Formula & Space group & Case & Theory & Remark & Result \\
\hline
CaMnGe$_{2}$O$_{7}$ & C2 & Pb$_\text{Ge}$, 1 in 6 & optB86b-vdW+U & - & total magnetic moment per cell 9.001 μ_B; highest spin magnetic moment among all atomic sites 3.007 μ_B \\
TaTiV$_{3}$Cu & R3m & - & PET-OMAD-S (machine-learned potential) & - & volume per atom 14.1 Å^3/atom \\
MgYAu$_{2}$ & P4/mmm & - & PET-OMat-S (machine-learned potential) & - & minimum optical phonon frequency ω$_{min}$ at the Γ point (imaginary modes negative) 55.64 cm^-1 \\
HfZr5O6 & P-62m & - & r2SCAN meta-GGA & - & enthalpy of formation -2.90 eV/atom \\
NiSeO$_{3}$ & Pnma & (100) facet, 8.8 Å film & r2SCAN meta-GGA & not the ground state & electron affinity 5.36 eV \\
Na$_{4}$GaI$_{5}$ & C2/m & (110) facet, 8.6 Å film & N12 & doubtful: it includes the strain energy of another functional's geometry & specific surface energy 0.15 J m-2 \\
rock salt GaTe & Fm-3m & Sb$_\text{Ga}$, 1 in 16 & r2SCAN meta-GGA & doubtful & substitution energy 0.56 eV \\
MgZn$_{2}$SSe$_{2}$ & I-4m2 & S$_\text{Mg}^{0}$, 54-atom cell, from the pure elements & r²SCAN+D3(BJ)-ATM+SOC & doubtful: it includes the strain energy of another functional's geometry & formation energy 4.68 eV \\